crystal; space group; system; functional; result
B2 CoGa; -; -; G₀W₀@r²SCAN; "lifetime of electrons at 2 eV by G0W0 6.1 fs; inelastic mean free path of electrons at 2 eV by G0W0 5.0 nm; inelastic mean free path of electrons at 5 eV by G0W0 3.1 nm; lifetime of holes at 2 eV by G0W0 3.1 fs; inelastic mean free path of holes at 2 eV by G0W0 0.5 nm"
Ti5CuSb3; P63/mcm; -; G₀W₀@r²SCAN; "lifetime of electrons at 2 eV by G0W0 3.9 fs; inelastic mean free path of electrons at 2 eV by G0W0 0.6 nm; inelastic mean free path of electrons at 5 eV by G0W0 0.4 nm; lifetime of holes at 2 eV by G0W0 5.1 fs; inelastic mean free path of holes at 2 eV by G0W0 1.3 nm"
Y2Cu2Sn; #65; -; G₀W₀@r²SCAN; "lifetime of electrons at 2 eV by G0W0 5.1 fs; inelastic mean free path of electrons at 2 eV by G0W0 1.64 nm; inelastic mean free path of electrons at 5 eV by G0W0 0.6 nm; lifetime of holes at 2 eV by G0W0 5.6 fs; inelastic mean free path of holes at 2 eV by G0W0 2.8 nm"
Y2Rh3In; R-3m; -; G₀W₀@r²SCAN; "lifetime of electrons at 2 eV by G0W0 6.6 fs; inelastic mean free path of electrons at 2 eV by G0W0 1.59 nm; inelastic mean free path of electrons at 5 eV by G0W0 0.6 nm; lifetime of holes at 2 eV by G0W0 4.6 fs; inelastic mean free path of holes at 2 eV by G0W0 1.2 nm"
tungsten digermanide; #180; -; G₀W₀@r²SCAN; "lifetime of electrons at 2 eV by G0W0 10.6 fs; inelastic mean free path of electrons at 2 eV by G0W0 3.2 nm; inelastic mean free path of electrons at 5 eV by G0W0 1.4 nm; lifetime of holes at 2 eV by G0W0 12.4 fs; inelastic mean free path of holes at 2 eV by G0W0 6.9 nm"
Cu2HfGa; #225; -; G₀W₀@r²SCAN; "lifetime of electrons at 2 eV by G0W0 10.8 fs; inelastic mean free path of electrons at 2 eV by G0W0 4.1 nm; inelastic mean free path of electrons at 5 eV by G0W0 1.3 nm; lifetime of holes at 2 eV by G0W0 14.7 fs; inelastic mean free path of holes at 2 eV by G0W0 8.25 nm"
GeSiTe3; #162; -; G₀W₀@r²SCAN; "lifetime of electrons at 2 eV by G0W0 14.4 fs; inelastic mean free path of electrons at 2 eV by G0W0 5.3 nm; inelastic mean free path of electrons at 5 eV by G0W0 0.8 nm; lifetime of holes at 2 eV by G0W0 3.0 fs; inelastic mean free path of holes at 2 eV by G0W0 1.1 nm"
AcAl3; #194; -; G₀W₀@r²SCAN; "lifetime of electrons at 2 eV by G0W0 12.6 fs; inelastic mean free path of electrons at 2 eV by G0W0 7.5 nm; inelastic mean free path of electrons at 5 eV by G0W0 1.4 nm; lifetime of holes at 2 eV by G0W0 5.6 fs; inelastic mean free path of holes at 2 eV by G0W0 2.8 nm"
AuGeTe; #31; -; G₀W₀@r²SCAN; "lifetime of electrons at 2 eV by G0W0 7.5 fs; inelastic mean free path of electrons at 2 eV by G0W0 3.3 nm; inelastic mean free path of electrons at 5 eV by G0W0 1.0 nm; lifetime of holes at 2 eV by G0W0 5.8 fs; inelastic mean free path of holes at 2 eV by G0W0 2.4 nm"
SbTe2; #164; -; G₀W₀@r²SCAN; "lifetime of electrons at 2 eV by G0W0 9.7 fs; inelastic mean free path of electrons at 2 eV by G0W0 10.9 nm; inelastic mean free path of electrons at 5 eV by G0W0 3.01 nm; lifetime of holes at 2 eV by G0W0 6.2 fs; inelastic mean free path of holes at 2 eV by G0W0 7.5 nm"
MgAuZn; #62; start: r²SCAN; G₀W₀@r²SCAN; "lifetime of electrons at 2 eV by G0W0 8.6 fs; inelastic mean free path of electrons at 2 eV by G0W0 8.6 nm; lifetime of holes at 2 eV by G0W0 7.1 fs; inelastic mean free path of holes at 2 eV by G0W0 6.6 nm; inelastic mean free path of electrons at 5 eV by G0W0 2.87 nm"
La4P3S; #65; -; G₀W₀@r²SCAN; "lifetime of electrons at 2 eV by G0W0 12.2 fs; inelastic mean free path of electrons at 2 eV by G0W0 1.7 nm; inelastic mean free path of electrons at 5 eV by G0W0 0.7 nm; lifetime of holes at 2 eV by G0W0 12.3 fs; inelastic mean free path of holes at 2 eV by G0W0 2.95 nm"
ZrIrGe; #62; -; G₀W₀@r²SCAN; "lifetime of electrons at 2 eV by G0W0 6.1 fs; inelastic mean free path of electrons at 2 eV by G0W0 1.4 nm; inelastic mean free path of electrons at 5 eV by G0W0 0.6 nm; lifetime of holes at 2 eV by G0W0 6.6 fs; inelastic mean free path of holes at 2 eV by G0W0 1.5 nm"
La5AsS4; #139; -; G₀W₀@r²SCAN; "lifetime of electrons at 2 eV by G0W0 5.7 fs; inelastic mean free path of electrons at 2 eV by G0W0 0.3 nm; inelastic mean free path of electrons at 5 eV by G0W0 0.5 nm; lifetime of holes at 2 eV by G0W0 10.9 fs; inelastic mean free path of holes at 2 eV by G0W0 3.41 nm"
SrAl3; #194; -; G₀W₀@r²SCAN; "lifetime of electrons at 2 eV by G0W0 9.6 fs; inelastic mean free path of electrons at 2 eV by G0W0 3.4 nm; inelastic mean free path of electrons at 5 eV by G0W0 0.8 nm; lifetime of holes at 2 eV by G0W0 7.4 fs; inelastic mean free path of holes at 2 eV by G0W0 2.7 nm"
filled skutterudite BaRu4Sb12; -; -; G₀W₀@r²SCAN; "lifetime of electrons at 2 eV by G0W0 14.8 fs; inelastic mean free path of electrons at 2 eV by G0W0 3.6 nm; inelastic mean free path of electrons at 5 eV by G0W0 1.9 nm; lifetime of holes at 2 eV by G0W0 4.1 fs; inelastic mean free path of holes at 2 eV by G0W0 1.3 nm"